Computed values

* dissociation NH3* → NH2* + H* on the Mo(110) surface precovered with 1.1 toluene molecules per nm², 1.75 nm² cell: RPBE//rev-vdW-DF2 (remark: any barrier to entering the layer is left out) transition-state energy referenced to the vapour-phase reactant 0.35 eV
* gaseous Si(nPr)(OMe)2, name: dimethoxo(propyl)silicon: G0W0@ωB97X-D3(BJ)//ωB97X-D3(BJ) (remark: not checked against measurements) binding energy of the occupied level numbered 7 from the HOMO, degenerate sets counted once 12.1 eV, binding energy of the occupied level numbered 8 from the HOMO, degenerate sets counted once 12.3 eV, binding energy of the occupied level numbered 9 from the HOMO, degenerate sets counted once 12.4 eV, binding energy of the occupied level numbered 10 from the HOMO, degenerate sets counted once 12.8 eV, binding energy of the occupied level numbered 11 from the HOMO, degenerate sets counted once 13.7 eV, binding energy of the occupied level numbered 12 from the HOMO, degenerate sets counted once 13.7 eV